Relaxed structures from a DFT study of Ta on Ni's site at the 1/2⟨110⟩ edge dislocation in Ni (Fm-3m)

They can include metastable forms and reference structures, such as a clean host or a free molecule. Learned potentials proposed many of the starting structures, and made any amorphous part.

The defect in the dipole's cell (Ni743Ta, net moment 474 μB), relaxed in RPBE with the first 500 atoms held:
744
Lattice="39.1815 0 0 0.065 24.6281 2.177 0 0 8.7077" pbc="T T T"
Ni 5.108 1.244 0.644
Ni 7.734 1.296 0.631
Ni 10.379 1.299 0.629
Ni 13.014 1.258 0.639
Ni 31.193 6.863 0.636
Ni 33.701 6.915 0.635
Ni 36.202 7.001 0.634
Ni 38.684 7.111 0.64
Ni 26.06 0.731 0.725
Ni 28.665 0.705 0.728
Ni 31.269 0.728 0.726
Ni 23.46 0.802 0.715
Ni 33.866 0.796 0.716
Ni 20.858 0.911 0.698
Ni 36.464 0.9 0.699
Ni 18.248 1.038 0.679
Ni 39.068 1.021 0.682
Ni 2.495 1.144 0.663
Ni 15.633 1.165 0.658
Ni 1.95 7.242 0.672
Ni 16.267 7.271 0.694
Ni 4.35 7.377 0.751
Ni 13.881 7.39 0.792
Ni 6.726 7.414 0.866
Ni 9.112 7.386 0.933
Ni 11.504 7.396 0.901
Ni 17.029 3.124 1.344
Ni 3.725 3.226 1.322
Ni 14.4 3.247 1.309
Ni 6.372 3.305 1.284
Ni 9.052 3.316 1.261
Ni 11.738 3.307 1.273
Ni 24.807 2.797 1.403
Ni 27.382 2.752 1.409
Ni 29.956 2.751 1.409
Ni 32.53 2.794 1.404
Ni 22.227 2.881 1.39
Ni 35.106 2.874 1.392
Ni 19.637 2.994 1.37
Ni 37.691 2.981 1.375
Ni 1.107 3.103 1.352
Ni 32.411 8.943 1.363
Ni 34.887 9.013 1.372
Ni 37.35 9.117 1.386
Ni 0.614 9.246 1.412
Ni 34.765 15.207 1.408
Ni 3.046 9.382 1.454
Ni 15.171 9.404 1.471
Ni 5.475 9.473 1.51
Ni 12.743 9.474 1.529
Ni 37.196 15.342 1.452
Ni 0.458 15.472 1.48
Ni 2.919 15.581 1.495
Ni 5.393 15.655 1.505
Ni 7.874 15.692 1.512
Ni 10.355 15.694 1.513
Ni 12.835 15.663 1.506
Ni 7.901 9.487 1.557
Ni 10.321 9.48 1.565
Ni 7.706 5.32 1.839
Ni 10.4 5.315 1.826
Ni 4.979 5.29 1.928
Ni 13.115 5.297 1.888
Ni 18.449 5.08 2.047
Ni 2.304 5.186 2.016
Ni 15.824 5.208 1.991
Ni 26.131 4.813 2.101
Ni 28.675 4.793 2.104
Ni 31.219 4.811 2.102
Ni 23.583 4.872 2.093
Ni 33.765 4.868 2.095
Ni 21.026 4.964 2.076
Ni 36.318 4.956 2.081
Ni 38.884 5.065 2.058
Ni 33.618 11.035 2.101
Ni 36.073 11.129 2.122
Ni 38.519 11.255 2.146
Ni 6.521 23.87 2.143
Ni 9.123 23.899 2.14
Ni 11.729 23.88 2.143
Ni 1.777 11.389 2.175
Ni 4.22 11.498 2.208
Ni 13.998 11.509 2.219
Ni 6.668 11.551 2.242
Ni 35.863 17.345 2.189
Ni 38.304 17.478 2.225
Ni 1.602 17.592 2.234
Ni 4.101 17.68 2.233
Ni 6.608 17.737 2.232
Ni 11.627 17.743 2.233
Ni 9.118 17.758 2.233
Ni 30.05 23.306 2.238
Ni 32.679 23.351 2.227
Ni 35.293 23.446 2.207
Ni 37.903 23.568 2.189
Ni 1.325 23.69 2.171
Ni 16.931 23.709 2.169
Ni 3.924 23.797 2.155
Ni 14.329 23.814 2.152
Ni 9.111 11.559 2.261
Ni 11.552 11.55 2.251
Ni 1.19 1.083 2.85
Ni 16.941 1.103 2.846
Ni 3.801 1.199 2.83
Ni 14.324 1.217 2.825
Ni 6.419 1.277 2.813
Ni 9.055 1.302 2.806
Ni 11.7 1.285 2.81
Ni 29.938 6.85 2.813
Ni 32.447 6.885 2.813
Ni 34.953 6.954 2.812
Ni 37.446 7.053 2.812
Ni 0.732 7.174 2.829
Ni 17.476 7.196 2.843
Ni 34.812 13.142 2.85
Ni 27.362 0.712 2.904
Ni 29.968 0.711 2.905
Ni 24.76 0.761 2.898
Ni 32.568 0.757 2.899
Ni 35.164 0.845 2.885
Ni 22.16 0.853 2.884
Ni 19.554 0.973 2.865
Ni 37.765 0.959 2.868
Ni 3.156 7.313 2.882
Ni 15.07 7.342 2.914
Ni 37.253 13.266 2.881
Ni 0.512 13.399 2.909
Ni 2.961 13.516 2.931
Ni 5.305 19.762 2.947
Ni 7.85 19.805 2.942
Ni 10.393 19.809 2.942
Ni 12.938 19.773 2.947
Ni 5.539 7.412 2.986
Ni 12.693 7.405 3.028
Ni 5.42 13.593 2.951
Ni 7.882 13.627 2.967
Ni 10.342 13.628 2.97
Ni 12.802 13.6 2.956
Ni 36.792 19.465 3.01
Ni 0.195 19.583 2.977
Ni 2.755 19.685 2.958
Ni 7.917 7.398 3.088
Ni 10.31 7.385 3.107
Ni 34.149 19.347 3.078
Ni 7.709 3.316 3.446
Ni 10.396 3.313 3.439
Ni 38.988 3.041 3.541
Ni 18.335 3.058 3.535
Ni 2.413 3.166 3.515
Ni 15.718 3.189 3.505
Ni 5.044 3.275 3.48
Ni 13.074 3.287 3.467
Ni 33.65 8.973 3.544
Ni 28.669 2.746 3.586
Ni 23.518 2.835 3.574
Ni 26.095 2.769 3.584
Ni 31.243 2.767 3.585
Ni 33.817 2.83 3.576
Ni 20.934 2.935 3.558
Ni 36.397 2.925 3.561
Ni 36.121 9.061 3.555
Ni 38.576 9.179 3.574
Ni 1.832 9.315 3.608
Ni 35.98 15.273 3.609
Ni 38.416 15.409 3.645
Ni 3.975 21.765 3.647
Ni 6.55 21.832 3.638
Ni 11.697 21.841 3.638
Ni 14.274 21.78 3.647
Ni 9.123 21.859 3.636
Ni 4.26 9.437 3.658
Ni 13.957 9.45 3.677
Ni 6.689 9.487 3.714
Ni 9.111 9.482 3.743
Ni 11.531 9.481 3.729
Ni 1.686 15.53 3.666
Ni 4.155 15.623 3.677
Ni 6.633 15.678 3.686
Ni 9.115 15.697 3.69
Ni 11.595 15.683 3.687
Ni 32.739 21.32 3.747
Ni 35.373 21.423 3.711
Ni 37.983 21.548 3.684
Ni 1.394 21.666 3.663
Ni 9.055 5.318 4.001
Ni 11.751 5.312 4.023
Ni 6.346 5.315 4.052
Ni 14.48 5.262 4.12
Ni 19.742 5.019 4.241
Ni 37.598 5.008 4.248
Ni 0.997 5.125 4.218
Ni 17.145 5.144 4.201
Ni 3.63 5.245 4.156
Ni 24.858 4.838 4.275
Ni 27.404 4.798 4.28
Ni 29.947 4.797 4.28
Ni 32.491 4.835 4.277
Ni 22.306 4.915 4.263
Ni 35.04 4.909 4.266
Ni 34.847 11.077 4.288
Ni 37.297 11.19 4.31
Ni 0.557 11.322 4.337
Ni 34.66 17.274 4.329
Ni 2.625 23.747 4.339
Ni 5.222 23.839 4.325
Ni 15.63 23.765 4.337
Ni 7.821 23.89 4.318
Ni 10.426 23.895 4.318
Ni 13.029 23.852 4.323
Ni 2.998 11.449 4.368
Ni 5.444 11.532 4.402
Ni 12.774 11.536 4.413
Ni 7.89 11.559 4.431
Ni 10.331 11.557 4.436
Ni 37.078 17.414 4.389
Ni 0.359 17.538 4.409
Ni 2.849 17.64 4.411
Ni 5.354 17.713 4.409
Ni 12.881 17.723 4.41
Ni 7.863 17.752 4.409
Ni 10.373 17.755 4.41
Ni 31.367 23.322 4.411
Ni 33.986 23.393 4.394
Ni 36.598 23.506 4.375
Ni 18.234 23.647 4.355
Ni 39.206 23.63 4.357
Ni 18.248 1.038 5.032
Ni 39.068 1.021 5.036
Ni 2.495 1.144 5.017
Ni 5.109 1.244 4.998
Ni 15.633 1.165 5.012
Ni 7.734 1.296 4.985
Ni 10.379 1.299 4.983
Ni 13.014 1.258 4.993
Ni 31.193 6.863 4.99
Ni 33.701 6.915 4.989
Ni 36.202 7.001 4.988
Ni 38.684 7.111 4.994
Ni 1.95 7.242 5.026
Ni 16.267 7.271 5.048
Ni 36.033 13.2 5.043
Ni 26.06 0.731 5.079
Ni 28.665 0.706 5.082
Ni 31.269 0.728 5.08
Ni 23.46 0.802 5.069
Ni 33.866 0.796 5.069
Ni 20.858 0.911 5.052
Ni 36.464 0.9 5.053
Ni 4.35 7.376 5.105
Ni 13.881 7.39 5.146
Ni 38.473 13.333 5.073
Ni 1.735 13.461 5.097
Ni 4.189 13.56 5.118
Ni 6.651 13.615 5.137
Ni 9.112 13.63 5.148
Ni 11.572 13.618 5.142
Ni 1.477 19.636 5.143
Ni 4.031 19.727 5.128
Ni 14.212 19.741 5.128
Ni 6.578 19.788 5.12
Ni 9.122 19.812 5.119
Ni 11.665 19.796 5.121
Ni 6.726 7.414 5.22
Ni 35.48 19.403 5.214
Ni 38.089 19.525 5.168
Ni 9.112 7.386 5.287
Ni 11.504 7.395 5.255
Ni 6.372 3.305 5.638
Ni 9.051 3.316 5.615
Ni 11.738 3.307 5.626
Ni 22.227 2.881 5.744
Ni 35.106 2.874 5.746
Ni 19.637 2.994 5.724
Ni 37.691 2.981 5.728
Ni 1.107 3.103 5.706
Ni 17.029 3.124 5.698
Ni 3.725 3.226 5.675
Ni 14.4 3.247 5.663
Ni 32.411 8.943 5.716
Ni 34.887 9.013 5.726
Ni 37.35 9.117 5.739
Ni 24.807 2.797 5.757
Ni 27.382 2.752 5.762
Ni 29.956 2.751 5.763
Ni 32.53 2.794 5.758
Ni 0.614 9.246 5.765
Ni 3.046 9.382 5.808
Ni 15.171 9.404 5.825
Ni 34.765 15.207 5.761
Ni 37.196 15.342 5.806
Ni 0.458 15.472 5.834
Ni 2.919 15.581 5.849
Ni 0.1 21.609 5.85
Ni 2.686 21.719 5.832
Ni 15.564 21.736 5.831
Ni 5.263 21.803 5.819
Ni 12.985 21.815 5.818
Ni 7.837 21.851 5.813
Ni 10.41 21.855 5.814
Ni 5.475 9.473 5.864
Ni 7.901 9.487 5.911
Ni 10.321 9.48 5.919
Ni 12.743 9.474 5.883
Ni 5.393 15.655 5.858
Ni 7.874 15.692 5.866
Ni 10.355 15.694 5.867
Ni 12.835 15.663 5.86
Ni 34.06 21.365 5.905
Ni 36.681 21.485 5.874
Ni 7.706 5.32 6.193
Ni 10.4 5.315 6.18
Ni 13.115 5.297 6.241
Ni 15.824 5.208 6.345
Ni 4.98 5.29 6.282
Ni 23.583 4.872 6.447
Ni 33.765 4.868 6.449
Ni 21.026 4.964 6.43
Ni 36.318 4.956 6.435
Ni 18.449 5.08 6.401
Ni 38.884 5.065 6.412
Ni 2.304 5.186 6.37
Ni 26.131 4.813 6.455
Ni 28.675 4.793 6.458
Ni 31.219 4.811 6.456
Ni 33.618 11.035 6.455
Ni 36.073 11.129 6.476
Ni 38.519 11.255 6.5
Ni 1.777 11.389 6.529
Ni 35.863 17.345 6.543
Ni 37.903 23.568 6.542
Ni 1.325 23.69 6.525
Ni 16.931 23.709 6.523
Ni 3.924 23.797 6.508
Ni 14.329 23.814 6.506
Ni 6.521 23.87 6.497
Ni 9.123 23.899 6.494
Ni 11.729 23.88 6.496
Ni 4.22 11.498 6.562
Ni 13.998 11.509 6.572
Ni 6.668 11.551 6.596
Ni 9.111 11.559 6.614
Ni 11.552 11.55 6.605
Ni 38.304 17.478 6.579
Ni 1.602 17.592 6.588
Ni 4.101 17.68 6.587
Ni 6.608 17.737 6.586
Ni 11.627 17.743 6.587
Ni 9.118 17.758 6.587
Ni 30.05 23.306 6.592
Ni 32.679 23.351 6.581
Ni 35.293 23.446 6.561
Ni 35.164 0.845 7.239
Ni 22.16 0.853 7.238
Ni 19.554 0.973 7.219
Ni 37.765 0.959 7.222
Ni 1.19 1.083 7.204
Ni 16.941 1.103 7.2
Ni 3.801 1.199 7.184
Ni 14.324 1.217 7.179
Ni 6.419 1.277 7.167
Ni 9.056 1.302 7.16
Ni 11.699 1.285 7.164
Ni 29.938 6.85 7.167
Ni 32.447 6.885 7.167
Ni 34.953 6.954 7.166
Ni 37.446 7.053 7.167
Ni 0.732 7.174 7.183
Ni 17.476 7.196 7.197
Ni 3.156 7.313 7.236
Ni 34.812 13.142 7.204
Ni 37.253 13.266 7.235
Ni 27.362 0.712 7.258
Ni 29.968 0.711 7.259
Ni 24.76 0.761 7.252
Ni 32.568 0.757 7.253
Ni 15.07 7.342 7.268
Ni 5.539 7.412 7.34
Ni 0.512 13.399 7.263
Ni 2.961 13.516 7.285
Ni 5.42 13.593 7.305
Ni 7.882 13.627 7.321
Ni 10.342 13.628 7.324
Ni 12.802 13.6 7.31
Ni 0.195 19.583 7.331
Ni 2.755 19.685 7.312
Ni 5.305 19.762 7.3
Ni 7.85 19.805 7.296
Ni 10.393 19.809 7.296
Ni 12.938 19.773 7.301
Ni 7.917 7.398 7.442
Ni 12.694 7.405 7.382
Ni 34.149 19.347 7.432
Ni 36.792 19.465 7.364
Ni 10.31 7.385 7.461
Ni 5.044 3.275 7.834
Ni 7.709 3.316 7.8
Ni 10.396 3.314 7.793
Ni 13.074 3.287 7.821
Ni 28.669 2.746 7.94
Ni 23.518 2.835 7.928
Ni 26.095 2.769 7.938
Ni 31.243 2.767 7.939
Ni 33.817 2.83 7.93
Ni 20.934 2.935 7.912
Ni 36.397 2.925 7.915
Ni 38.988 3.041 7.895
Ni 18.335 3.058 7.889
Ni 2.413 3.167 7.869
Ni 15.718 3.19 7.859
Ni 33.65 8.973 7.898
Ni 36.121 9.061 7.909
Ni 38.576 9.179 7.928
Ni 1.832 9.315 7.962
Ni 4.26 9.437 8.012
Ni 13.957 9.45 8.031
Ni 35.98 15.273 7.963
Ni 38.416 15.409 7.999
Ni 1.686 15.53 8.02
Ni 4.155 15.623 8.031
Ni 6.633 15.678 8.04
Ni 9.115 15.697 8.045
Ni 11.595 15.683 8.042
Ni 37.984 21.548 8.038
Ni 1.394 21.666 8.017
Ni 3.975 21.765 8.001
Ni 6.55 21.832 7.992
Ni 11.697 21.841 7.992
Ni 14.274 21.78 8.001
Ni 9.123 21.859 7.99
Ni 6.689 9.487 8.068
Ni 9.111 9.482 8.098
Ni 11.531 9.481 8.083
Ni 32.739 21.32 8.101
Ni 35.373 21.423 8.065
Ni 6.346 5.315 8.406
Ni 9.054 5.318 8.355
Ni 11.751 5.312 8.377
Ni 3.63 5.245 8.51
Ni 14.48 5.262 8.474
Ni 24.858 4.838 8.629
Ni 27.404 4.798 8.634
Ni 29.947 4.797 8.635
Ni 32.491 4.835 8.631
Ni 22.306 4.915 8.617
Ni 35.04 4.909 8.62
Ni 19.742 5.019 8.595
Ni 37.598 5.008 8.602
Ni 0.997 5.125 8.572
Ni 17.145 5.144 8.556
Ni 34.847 11.077 8.642
Ni 37.297 11.19 8.664
Ni 0.557 11.322 8.691
Ni 2.998 11.449 8.722
Ni 34.66 17.274 8.683
Ni 37.078 17.414 8.743
Ni 33.986 23.393 8.749
Ni 36.598 23.506 8.729
Ni 18.234 23.647 8.709
Ni 39.206 23.63 8.711
Ni 2.625 23.747 8.694
Ni 5.222 23.839 8.679
Ni 15.63 23.765 8.691
Ni 7.821 23.89 8.672
Ni 10.426 23.895 8.672
Ni 13.029 23.852 8.677
Ni 5.444 11.532 8.757
Ni 12.774 11.536 8.767
Ni 7.89 11.559 8.785
Ni 10.331 11.557 8.79
Ni 0.359 17.538 8.763
Ni 2.85 17.64 8.765
Ni 5.354 17.713 8.763
Ni 12.881 17.723 8.764
Ni 7.863 17.752 8.763
Ni 10.373 17.755 8.764
Ni 31.367 23.322 8.765
Ni 36.033 13.2 9.397
Ni 38.473 13.333 9.427
Ni 1.735 13.461 9.452
Ni 4.189 13.56 9.472
Ni 6.651 13.615 9.491
Ni 9.112 13.63 9.502
Ni 11.572 13.618 9.496
Ni 38.089 19.525 9.522
Ni 1.477 19.636 9.497
Ni 4.031 19.727 9.482
Ni 14.212 19.741 9.482
Ni 6.578 19.788 9.475
Ni 9.121 19.812 9.473
Ni 11.665 19.796 9.475
Ni 35.48 19.403 9.569
Ni 36.681 21.485 10.228
Ni 0.1 21.609 10.204
Ni 2.686 21.719 10.186
Ni 15.564 21.736 10.185
Ni 5.263 21.803 10.173
Ni 12.985 21.815 10.173
Ni 7.837 21.851 10.168
Ni 10.41 21.855 10.168
Ni 34.06 21.365 10.259
Ni 28.683 6.846 0.636
Ni 23.667 6.917 0.637
Ni 26.174 6.863 0.637
Ni 21.17 7.007 0.638
Ni 18.698 7.127 0.649
Ni 24.971 8.941 1.367
Ni 27.45 8.912 1.357
Ni 29.931 8.911 1.356
Ni 22.497 9.013 1.379
Ni 20.04 9.131 1.393
Ni 17.599 9.268 1.423
Ni 25.09 15.131 1.387
Ni 32.342 15.127 1.352
Ni 22.615 15.223 1.436
Ni 20.189 15.359 1.451
Ni 17.754 15.49 1.48
Ni 15.301 15.596 1.496
Ni 28.713 17.222 1.936
Ni 26.327 17.204 1.99
Ni 31.098 17.196 1.989
Ni 23.775 11.015 2.123
Ni 26.234 10.99 2.085
Ni 28.696 10.974 2.074
Ni 31.157 10.986 2.082
Ni 21.323 11.14 2.126
Ni 18.878 11.271 2.149
Ni 23.938 17.228 2.077
Ni 33.471 17.217 2.103
Ni 16.44 11.409 2.181
Ni 21.534 17.366 2.178
Ni 19.099 17.495 2.225
Ni 16.626 17.61 2.235
Ni 14.131 17.694 2.234
Ni 27.406 23.31 2.238
Ni 24.774 23.36 2.227
Ni 22.152 23.46 2.21
Ni 19.537 23.585 2.189
Ni 24.92 6.885 2.814
Ni 27.428 6.851 2.813
Ni 22.417 6.957 2.814
Ni 19.93 7.064 2.817
Ni 27.481 13.048 2.787
Ni 29.922 13.045 2.787
Ni 25.035 13.067 2.83
Ni 32.367 13.066 2.814
Ni 22.586 13.147 2.862
Ni 20.144 13.277 2.879
Ni 17.705 13.415 2.908
Ni 15.258 13.53 2.933
Ni 20.637 19.482 3.024
Ni 18.049 19.601 2.982
Ni 15.487 19.702 2.959
Ni 23.299 19.359 3.091
Ni 26.026 19.301 3.179
Ni 28.721 19.289 3.22
Ni 31.425 19.288 3.183
Ni 26.21 8.924 3.538
Ni 28.691 8.906 3.531
Ni 31.172 8.922 3.535
Ni 26.309 15.124 3.507
Ni 28.714 15.123 3.48
Ni 31.129 15.117 3.502
Ni 23.733 8.969 3.553
Ni 21.266 9.07 3.561
Ni 18.815 9.195 3.581
Ni 16.384 9.339 3.621
Ni 23.853 15.164 3.553
Ni 33.554 15.156 3.557
Ni 21.392 15.283 3.602
Ni 18.974 15.424 3.644
Ni 16.531 15.546 3.665
Ni 14.068 15.634 3.678
Ni 24.711 21.335 3.746
Ni 22.067 21.431 3.715
Ni 19.449 21.565 3.689
Ni 16.855 21.684 3.664
Ni 27.384 21.296 3.779
Ni 30.069 21.289 3.779
Ni 27.51 17.218 4.127
Ni 29.904 17.212 4.127
Ni 25.124 17.211 4.197
Ni 32.282 17.19 4.22
Ni 25.006 11.006 4.279
Ni 27.468 10.976 4.253
Ni 29.928 10.975 4.252
Ni 32.388 11.004 4.268
Ni 22.546 11.081 4.298
Ni 20.095 11.198 4.311
Ni 17.657 11.34 4.341
Ni 22.736 17.274 4.297
Ni 15.219 11.466 4.376
Ni 20.326 17.424 4.386
Ni 17.868 17.555 4.409
Ni 15.382 17.655 4.411
Ni 26.088 23.33 4.41
Ni 28.729 23.304 4.416
Ni 23.462 23.403 4.393
Ni 20.846 23.517 4.375
Ni 28.683 6.845 4.989
Ni 23.667 6.916 4.991
Ni 26.174 6.862 4.99
Ni 21.17 7.005 4.99
Ni 18.697 7.126 5.002
Ni 26.266 13.049 4.978
Ni 28.705 13.044 4.96
Ni 31.146 13.05 4.975
Ni 23.81 13.104 5.019
Ni 33.591 13.096 5.009
Ni 21.356 13.199 5.041
Ni 18.921 13.345 5.071
Ni 16.481 13.477 5.098
Ni 14.029 13.57 5.121
Ni 16.767 19.654 5.146
Ni 21.969 19.407 5.227
Ni 19.342 19.539 5.176
Ni 32.793 19.307 5.309
Ni 24.688 19.351 5.306
Ni 27.378 19.293 5.39
Ni 30.069 19.286 5.389
Ni 24.971 8.938 5.721
Ni 27.454 8.903 5.708
Ni 29.933 8.909 5.709
Ni 22.497 9.011 5.731
Ni 20.034 9.119 5.744
Ni 25.087 15.139 5.669
Ni 27.509 15.121 5.664
Ni 29.923 15.118 5.66
Ni 32.342 15.126 5.703
Ni 22.615 15.212 5.722
Ni 17.597 9.266 5.776
Ni 20.188 15.348 5.802
Ni 17.754 15.488 5.831
Ni 15.301 15.595 5.848
Ni 26.053 21.32 5.945
Ni 31.409 21.296 5.942
Ni 23.385 21.38 5.905
Ni 20.759 21.494 5.876
Ni 18.152 21.625 5.852
Ni 28.728 21.291 5.961
Ni 26.309 17.208 6.336
Ni 28.707 17.22 6.29
Ni 31.095 17.194 6.342
Ni 26.248 10.961 6.433
Ni 28.7 10.97 6.427
Ni 31.158 10.984 6.436
Ni 23.926 17.278 6.407
Ni 23.775 11.027 6.46
Ni 21.308 11.107 6.473
Ni 18.874 11.268 6.503
Ni 16.439 11.408 6.535
Ni 33.469 17.216 6.456
Ni 21.539 17.342 6.534
Ni 19.54 23.582 6.541
Ni 19.102 17.491 6.578
Ni 16.627 17.608 6.588
Ni 14.132 17.694 6.587
Ni 27.409 23.314 6.593
Ni 24.772 23.361 6.58
Ni 22.153 23.457 6.561
Ni 27.492 13.039 7.141
Ni 29.928 13.042 7.14
Ni 27.429 6.848 7.167
Ni 24.92 6.884 7.168
Ni 22.417 6.957 7.168
Ni 19.929 7.061 7.172
Ni 25.052 13.04 7.161
Ni 22.567 13.112 7.196
Ni 32.369 13.065 7.168
Ni 20.134 13.269 7.233
Ni 17.7 13.414 7.261
Ni 15.255 13.529 7.287
Ni 18.052 19.599 7.335
Ni 15.488 19.702 7.313
Ni 23.302 19.385 7.444
Ni 20.65 19.474 7.375
Ni 26.023 19.316 7.531
Ni 31.426 19.288 7.536
Ni 28.724 19.29 7.574
Ni 28.741 15.121 7.832
Ni 26.211 8.918 7.893
Ni 28.69 8.907 7.886
Ni 31.171 8.922 7.89
Ni 23.733 8.971 7.903
Ni 21.265 9.063 7.916
Ni 18.817 9.196 7.936
Ni 26.333 15.122 7.851
Ni 31.14 15.116 7.856
Ta 23.854 15.188 7.908
Ni 33.555 15.156 7.911
Ni 16.384 9.34 7.976
Ni 21.37 15.284 7.964
Ni 18.948 15.426 7.998
Ni 16.522 15.547 8.019
Ni 14.068 15.634 8.032
Ni 19.454 21.562 8.039
Ni 16.857 21.684 8.017
Ni 24.711 21.34 8.103
Ni 27.387 21.297 8.135
Ni 30.071 21.289 8.133
Ni 22.065 21.443 8.068
Ni 27.529 17.217 8.475
Ni 29.913 17.215 8.481
Ni 25.006 10.998 8.628
Ni 27.465 10.978 8.608
Ni 29.926 10.975 8.607
Ni 32.388 11.004 8.622
Ni 22.546 11.071 8.649
Ni 32.286 17.191 8.575
Ni 25.163 17.255 8.58
Ni 20.1 11.203 8.668
Ni 17.66 11.342 8.696
Ni 15.219 11.466 8.73
Ni 22.721 17.338 8.678
Ni 20.312 17.429 8.74
Ni 23.461 23.406 8.749
Ni 20.843 23.521 8.729
Ni 17.862 17.557 8.764
Ni 15.379 17.657 8.765
Ni 26.088 23.33 8.764
Ni 28.73 23.305 8.771
Ni 28.702 13.045 9.314
Ni 26.257 13.057 9.331
Ni 31.144 13.05 9.329
Ni 23.809 13.072 9.389
Ni 33.59 13.096 9.363
Ni 21.368 13.213 9.397
Ni 18.926 13.349 9.425
Ni 16.483 13.478 9.452
Ni 14.03 13.57 9.476
Ni 19.339 19.544 9.529
Ni 16.765 19.655 9.5
Ni 21.947 19.457 9.598
Ni 24.638 19.339 9.674
Ni 27.371 19.291 9.739
Ni 30.069 19.287 9.743
Ni 32.792 19.307 9.664
Ni 27.511 15.124 10.017
Ni 29.923 15.12 10.017
Ni 20.748 21.51 10.235
Ni 18.15 21.627 10.205
Ni 26.044 21.307 10.296
Ni 28.726 21.289 10.315
Ni 31.408 21.296 10.297
Ni 23.383 21.39 10.265
